formula  space group  system  method  γ_surf [J m-2]
NbRu3Co2Al4  P4mm  (110) surface, 4.2 Å film  GGA-PBEsol  2.41